Ga1 In1 Pd2 Sn2 (P-4m2) | PET-OMat-S (machine-learned potential) | volume 21.9 Å³/atom
Pt2Te (P63/mmc), +3% uniaxial strain along [1-100] | DFT-PBEsol | volume 19.3 Å³/atom
Ca1 Ni2 Y1 (P4/mmm) | r²SCAN+rVV10 | volume 19.3 Å³/atom
Au2 Br1 I1 (P42cm) | r²SCAN+D3(BJ) | volume 29.9 Å³/atom